Task: estimate the scalar-relativistic LDA result for a free pair of neutral chlorine and tellurium atoms (lowest-energy state found, zero impact parameter, as a function of c.m. collision energy) (remark: not checked against measurements).
Answer: closest-approach distance at 1000 eV 0.588 Å and closest-approach distance at 3000 eV 0.3956 Å

Q: What does scalar-relativistic MP2 give for a free pair of neutral gallium and lutetium atoms (lowest-energy state found, zero impact parameter, as a function of c.m. collision energy) (remark: not checked against measurements)?
A: The closest-approach distance at 1 eV is 2.062 Å, the closest-approach distance at 30 eV is 1.386 Å and the closest-approach distance at 100 eV is 1.108 Å.

Task: estimate the scalar-relativistic PBE0 result for an isolated pair of neutral Y atoms (lowest electronic state found, head-on collision, by centre-of-mass energy) (remark: not checked against measurements).
Answer: closest-approach distance at 1000 eV 0.644 Å and closest-approach distance at 3000 eV 0.4619 Å

Q: What does scalar-relativistic LDA give for a free pair of neutral rubidium and antimony atoms (lowest-energy state found, zero impact parameter, as a function of c.m. collision energy) (remark: not checked against measurements)?
A: The closest-approach distance at 1 eV is 2.338 Å, the closest-approach distance at 3 eV is 2.108 Å, the closest-approach distance at 10 eV is 1.820 Å, the closest-approach distance at 30 eV is 1.535 Å, the closest-approach distance at 100 eV is 1.215 Å and the closest-approach distance at 300 eV is 0.939 Å.

Task: estimate the scalar-relativistic LDA result for a free pair of neutral boron and iridium atoms (lowest-energy state found, zero impact parameter, as a function of c.m. collision energy) (remark: not checked against measurements; lacks spin-orbit coupling, which matters here).
Answer: closest-approach distance at 1 eV 1.275 Å, closest-approach distance at 3 eV 1.240 Å, closest-approach distance at 10 eV 1.153 Å, closest-approach distance at 30 eV 1.015 Å, closest-approach distance at 100 eV 0.816 Å and closest-approach distance at 300 eV 0.617 Å

Q: What does scalar-relativistic MP2 give for an isolated pair of neutral Mg and Ni atoms (lowest electronic state found, head-on collision, by centre-of-mass energy) (remark: not checked against measurements)?
A: The closest-approach distance at 100 eV is 0.868 Å, the closest-approach distance at 300 eV is 0.648 Å, the closest-approach distance at 1000 eV is 0.4344 Å and the closest-approach distance at 3000 eV is 0.2875 Å.

Q: What does scalar-relativistic MP2 give for a free pair of neutral palladium and rhenium atoms (lowest-energy state found, zero impact parameter, as a function of c.m. collision energy) (remark: not checked against measurements; lacks spin-orbit coupling, which matters here; less sure, as one determinant describes the pair poorly)?
A: The closest-approach distance at 1 eV is 1.940 Å, the closest-approach distance at 3 eV is 1.832 Å and the closest-approach distance at 10 eV is 1.642 Å.

Task: estimate the scalar-relativistic PBE0 result for an isolated pair of neutral Ca and Hf atoms (lowest electronic state found, head-on collision, by centre-of-mass energy) (remark: not checked against measurements; lacks spin-orbit coupling, which matters here).
Answer: closest-approach distance at 1 eV 2.273 Å, closest-approach distance at 3 eV 1.973 Å, closest-approach distance at 10 eV 1.657 Å, closest-approach distance at 30 eV 1.376 Å and closest-approach distance at 100 eV 1.081 Å